Calculated properties

| Compound | Symmetry | Method | Average nearest-neighbor distance around Hf (CN = 12) [Å] |
|---|---|---|---|
| In5HfLu2 | Cmmm, no. 65 | r²SCAN | 3.198 |